DFT results

ferroelectric orthorhombic hafnium oxide, Ta(Hf)–Zr(Hf) center, charge -1, spin 1, about C1 symmetry, nucleus: O with 2 Hf at 2.03 to 2.10 Å and 1 Zr at 2.16 Å, 3.56 Å from the atom with the most spin by HSE (remark: the electron may be partly the host's own) -> ¹⁷O HFC principal value Aii (lowest in magnitude) -4.28 MHz, intermediate-magnitude principal value of the ¹⁷O hyperfine tensor -4.43 MHz, ¹⁷O A-tensor eigenvalue of largest magnitude -8.05 MHz, core correction A1c to the ¹⁷O Fermi-contact hyperfine coupling 0.81 MHz